Calculated properties

## ordered Ge0.125Si0.875 (R3), +1.6% (0001) biaxial strain
DFT (PBE) results
remark: doubtful
electronic density of states near the Fermi level (within about 0.2 eV): 0.094 states/eV per atom

## ordered Ta0.5Nb0.5P (P-3m1)
DFT (LDA) results
electronic density of states near the Fermi level (within about 0.2 eV): 0.505 states/eV per atom